First-principles data

* diamond cubic Si [Fd-3m, No. 227], C–vacancy pair (V(Si)–C(Si)), charge -1, spin 1/2, about Cs symmetry, nucleus: Si with 4 Si at 2.34 to 2.38 Å, 5.91 Å from the atom with the most spin, mean of 2 alike: HSE06 (remark: the isotropic part lacks core polarization) isotropic ²⁹Si hyperfine coupling a -17.8 MHz, axial ²⁹Si hyperfine coupling b (A∥ = a + 2b) -3.40 MHz